DFT results

We ran GGA-PBEsol on Sc2AlN3 (P4/mmm) and found that its formation energy per atom is -1.71 eV/atom.